Simulation summary

Compound & Symmetry & Case & Method & Remark & Result & experiment \\
\hline
tetragonal ScRbO2 & I-42d, #122 & - & DFT-HSE06 & - & energy of formation -2.8 eV per atom & - \\
tetragonal AuCaSi & P4/nmm, #129 & - & MACE-MPA-0 (machine-learned potential) & - & elastic constant C44 31.53 GPa; Poisson's ratio (Hill average) 0.311; longitudinal speed of sound in a polycrystal 3.977 km/s; transverse speed of sound in a polycrystal 2.081 km/s; elastic Debye temperature 246.8 K & - \\
triclinic AlSnNaF6 & P1, #1 & - & PET-MAD-S 1.6+D3(BJ) (machine-learned potential) & doubtful: it relaxed to a cell whose proportions differ from the given one's by over 8% & bulk modulus 27 GPa & - \\
orthorhombic TaLu3O7 & C222_1, #20 & - & DFT-PBEsol & without LO-TO splitting & top optical phonon 895 cm⁻¹ & - \\
CaPdAl6 & P4/mmm & -2.4% biaxial strain in the (001) plane & DFT-r2SCAN & without LO-TO splitting & top optical phonon 399 cm⁻¹ & - \\
cubic Rh3Nb & Pm-3m, #221 & +1.5% biaxial strain in the (110) plane & HSE12 & - & density of states within about 0.2 eV of the Fermi level 0.318 states/eV per atom; mean Fermi velocity 7.383 10⁵ m/s; energy relative to the unstrained cell 11.83 meV/atom; mean in-plane stress, positive in tension 8.763 GPa & - \\
trigonal ordered Zr0.5Ti0.5SeTe & P3m1, #156 & - & rVV10 & - & lowest optical phonon at the zone centre (negative if imaginary) 24.67 cm⁻¹ & - \\
chalcostibite CuSbS2 & - & - & DFT-HSE06 & - & computed band gap 1.6 eV & band gap = 1.5 eV \\
Zr2Ni2Sn & Cmmm & +1.5% biaxial strain in the (010) plane & rev-vdW-DF2 & - & computed band gap 0.0 eV & - \\
tetragonal MgRbAs & P4/nmm, #129 & - & DFT-PBEsol & - & elastic constant C13 14.48 GPa; elastic constant C33 33.76 GPa; elastic constant C44 12.29 GPa; Poisson's ratio (Hill average) 0.222; longitudinal speed of sound in a polycrystal 3.673 km/s; transverse speed of sound in a polycrystal 2.195 km/s & - \\
tetragonal B5N2P2As & I-4m2, #119 & -3% uniaxial strain along [001] & DFT-PBEsol & - & lowest optical phonon at the zone centre (negative if imaginary) 171.9 cm⁻¹ & - \\
monoclinic Al7Mo & P2/m, #10 & - & EAM (force field) & - & volume 17 Å³ per atom & - \\
tetragonal MgNi2Nb & P4/mmm, #123 & - & SevenNet-0 (machine-learned potential) & - & volume 15 Å³ per atom & - \\
orthorhombic Cu2Ti3AgPt4 & Pmmm, #47 & - & MACE-MPA-0 (machine-learned potential) & - & shear modulus (Hill average) 47.91 GPa; Young's modulus (Hill average) 130.8 GPa; highest zone-centre vibration of the computed cell 245.7 cm⁻¹; Poisson's ratio (Hill average) 0.365; longitudinal speed of sound in a polycrystal 4.222 km/s; transverse speed of sound in a polycrystal 1.948 km/s & - \\
tetragonal Al3Rh4Ti & P4/mmm, #123 & - & PET-OMat-S (machine-learned potential) & - & elastic constant C44 98.90 GPa; Poisson's ratio (Hill average) 0.330; longitudinal speed of sound in a polycrystal 5.952 km/s; transverse speed of sound in a polycrystal 3.000 km/s; elastic Debye temperature 416.3 K & - \\
tetragonal ordered SrMgSi0.5Ge0.5 & P4mm, #99 & - & TM & - & volume 25 Å³ per atom & - \\
trigonal HgB2C8N8 & P-3m1, #164 & - & rVV10 & - & mean electron mass 1.44 electron masses & - \\
Mo4AsP7 & P3m1 & - & DFT (LDA) & doubtful: it includes the strain energy of another functional's geometry & energy of mixing from MoAs2 and MoP2 in the P-6m2 structure 7.959 meV/atom & - \\
Ca2FeCo3Si2P2 & C2 & - & DFT-r2SCAN & - & lowest optical phonon at the zone centre (negative if imaginary) 174.3 cm⁻¹ & - \\
monoclinic ordered SrSiAs0.5P1.5 & C2, #5 & - & DFT-r2SCAN & - & mean electronic relative permittivity 8.706; long-wavelength refractive index (mean over directions) 2.950 & - \\
rhombohedral ordered PbS0.4Se0.4Te0.2 & R3m, #160 & - & DFT-HSE06 & - & computed band gap 0.8 eV & - \\
Sn3C5 & P-43m & - & DFT (LDA) & - & energy of formation 1.2 eV per atom & - \\
rhombohedral AlIn6As6Sb & R3m, #160 & at 1 GPa & HISS+SOC & doubtful: the gap is so narrow that the bands may be crossed or inverted & computed band gap 0.1 eV & - \\
tetragonal Pd2ZrCa & P4/mmm, #123 & - & HSE12 & - & computed band gap 0.0 eV & - \\
tetragonal Ga4NPAs2 & I-4, #82 & - & DFT-PBEsol & - & energy of formation -0.3 eV per atom & - \\
orthorhombic ordered Ba0.5Ca0.5Cu2Si2N & Cmmm, #65 & - & DFT-HSE06 & - & density of states within about 0.4 eV of the Fermi level 0.244 states/eV per atom; highest zone-centre vibration of the computed cell 985.8 cm⁻¹ & - \\
rhombohedral ordered Ga0.5Al0.5P & R3m, #160 & +1.5% biaxial strain in the (0001) plane & PBEsol on HSE06 bands + spin-orbit coupling & doubtful & hole mobility at 300 K (mean over directions) 236.5 cm²/(V s); hole mobility at 300 K (normal to the strained plane) 525.9 cm²/(V s) & - \\
cubic Ga2Sc6O & Fm-3m, #225 & on the lattice of Sc6Al2O & DFT-HSE06 & - & density of states within about 0.2 eV of the Fermi level 0.840 states/eV per atom & - \\
hexagonal ordered ZrZnGa0.5Al0.5 & P-6m2, #187 & - & HSEsol & - & computed band gap 0.0 eV & - \\
rhombohedral SnPb3MgSe5 & R3m, #160 & on the lattice of MgPb3SnS5 & DFT-PBEsol & without LO-TO splitting & top optical phonon 258 cm⁻¹ & - \\
tetragonal AuRh5 & P4/mmm, #123 & - & PET-OMat-S (machine-learned potential) & - & lowest optical phonon at the zone centre (negative if imaginary) 70.05 cm⁻¹ & - \\
tetragonal Ga2MoVHf2 & P-4m2, #115 & - & DFT-PBEsol & - & computed band gap 0.0 eV & - \\